TiSe2O6 (P2_1/c, #14), biaxially strained by -1.5% in the (100) plane | DFT (PBE) (remark: without LO-TO splitting) | maximum zone-center phonon frequency (no LO-TO splitting): 869 cm⁻¹
Sr2HfSnO6 (Fm-3m, #225) | DFT (PBE) (remark: without LO-TO splitting) | maximum zone-center phonon frequency (no LO-TO splitting): 807 cm⁻¹
PbZn4S5 (I-4m2, #119) | PET-MAD-S 1.6 (machine-learned potential) (remark: without LO-TO splitting) | maximum zone-center phonon frequency (no LO-TO splitting): 321 cm⁻¹
Ge5Si9 (R3m, #160) | MACE-MPA-0 (machine-learned potential) (remark: without LO-TO splitting) | maximum zone-center phonon frequency (no LO-TO splitting): 412 cm⁻¹
TiPdSi4 (Amm2) | SevenNet-l3i5 (machine-learned potential) (remark: without LO-TO splitting) | maximum zone-center phonon frequency (no LO-TO splitting): 374 cm⁻¹
indium fluoride (InF3) (Pm-3m, #221), biaxially strained by -3% in the (110) plane | DFT (PBE) (remark: without LO-TO splitting) | maximum zone-center phonon frequency (no LO-TO splitting): 628 cm⁻¹
Rb2MoCl6 (Fm-3m) | PET-OMat-S (machine-learned potential) (remark: without LO-TO splitting) | maximum zone-center phonon frequency (no LO-TO splitting): 316 cm⁻¹
In4TeSe2S (P3m1, #156) | SevenNet-l3i5+D3(BJ) (machine-learned potential) (remark: without LO-TO splitting) | maximum zone-center phonon frequency (no LO-TO splitting): 244 cm⁻¹